PBE predicts that EuF2 (space group Fm-3m) has a magnetic moment of 2.3 μB/atom.

vdW-DF3-opt2 predicts that FeOCl (space group Pmmn) (remark: in its own antiferromagnetic order) has a magnetic moment of 0.0 μB/atom.

HSE06+D3 predicts that A15 Nb3Pb (space group Pm-3n) has a magnetic moment of 0.2 μB/atom.

revPBE gives GdPt2 (space group Fd-3m) (remark: in its own antiferromagnetic order) a magnetic moment of 0.0 μB/atom. In the lab, it shows a saturation moment per atom of 2.26 μB.

revPBE gives C15 NbCo2 (space group Fd-3m) a magnetic moment of 0.2 μB/atom.

LDA gives Mo (space group Im-3m) a magnetic moment of 0.0 μB/atom.

PBE+U gives FeSb2O4 (space group P42/mbc) (remark: in its own antiferromagnetic order) a magnetic moment of 0.0 μB/atom.

vdW-DF2 predicts that YbP (space group Fm-3m) has a magnetic moment of 0.0 μB/atom.

r2SCAN predicts that CoB (space group Pnma) has a magnetic moment of 0.0 μB/atom.

r2SCAN predicts that PbFeO(BO3) (space group Pnma) (remark: in its own antiferromagnetic order) has a magnetic moment of 0.0 μB/atom.

BLYP predicts that ilmenite FeTiO3 has a magnetic moment of 0.8 μB/atom.

LAK gives lacunar spinel GaMo4S8 (space group F-43m) a magnetic moment of 0.1 μB/atom.